With DFT-r2SCAN, we obtain for CrBN2 (R-3m) a largest atomic moment of 2.46 μB, a magnetisation of 0.00 T and a lead of parallel spins over the best other order of -48.4 meV per magnetic atom.